Simulation summary

* Cu2NiCo (P-6m2): r2SCAN calculated band gap 0.00 eV
* Al4CoFe2Mn(104) surface (P4/mmm): r2SCAN surface energy per unit area 1.73 J m-2
* Zn2MgO3 (R3m): r2SCAN magnetization M 0.00 μB/atom
* alpha-BeO, temperature: 300, grain: 20, mass of: O, mass: 21.1: Boltzmann equation in r²SCAN+rVV10, with O's mass set to 21.1 orientation-averaged phonon thermal conductivity at 300 K from the Boltzmann transport equation using r²SCAN and a modified mass for one element 290.55 W m⁻¹ K⁻¹, lattice thermal conductivity along the most conductive direction at 300 K (BTE, r2SCAN, atomic mass of one element changed) 291.81 W m⁻¹ K⁻¹, lattice thermal conductivity along the least conductive direction at 300 K (BTE, r2SCAN, one element's atomic mass modified) 288.04 W m⁻¹ K⁻¹, ratio of κph along the most conductive direction to that along the least conductive at 300 K with one element assigned a different mass (Boltzmann transport, r²SCAN meta-GGA) 1.01, isotopically pure average lattice thermal conductivity at 300 K (r2SCAN, BTE, one element's mass changed) 296.02 W m⁻¹ K⁻¹, average phonon linewidth-to-frequency ratio at 300 K from the r2SCAN Boltzmann transport equation with the mass of one element modified 0.20 %
* Ir2Sn3 (P63/mmc): r2SCAN ρ 11.92 g cm⁻³, cohesive energy of the solid 5.07 eV per atom, DOS(EF) 0.318 per eV per atom
* CdBeS2 (I-42d), carriers: holes: PBEsol, with HSE06's band energies relative contribution of acoustic modes to the resistivity of holes, to the nearest 5% 5 %, density of states effective mass m*d of holes from HSE06 bands 0.94 m₀
* Ba2CuTaO6 (Fm-3m): r²SCAN+U modulus of rigidity 87 GPa, Young's modulus of elasticity 218 GPa
* Al3BeCo4Fe4Si4 (P-43m), spin-orbit: if heavy: phonons alone in r²SCAN, at 300 K phonon-limited electrical resistivity at 300 K 2.95 μΩ-cm, electron mean free path λ at 300 K (r2SCAN, with any SOC correction) 87.3 nm
* Al4AuCu (P4/mmm): r2SCAN phonon-limited resistivity at 300 K along the most conductive direction (r2SCAN) 6.03 μΩ-cm, ρ_max/ρ_min over crystal directions in r2SCAN 1.36, phonon contribution to the resistivity at 77 K (Ziman formula, r2SCAN meta-GGA) 0.75 μΩ-cm, r2SCAN relative temperature coefficient of the electron-phonon resistivity, d(ln ρ)/dT, at 300 K 0.394 % per K, electron mean free time in the Drude model at 300 K 14.8 fs, Drude plasma frequency calculated with r2SCAN 7.07 eV
* Zn2CaN2 (P-3m1): r2SCAN B0 135 GPa
* B1 MgO: r²SCAN+rVV10 modulus of rigidity 138 GPa, Young's modulus of elasticity 326 GPa; vs measured: shear modulus 130.2 GPa (periclase (rocksalt), 298 K, adiabatic), Young's modulus 300 GPa (cubic, polycrystal, 293 K)
* Tl3AsSe3(0001) surface (R3m): r²SCAN+rVV10 surface energy per unit area 0.32 J m-2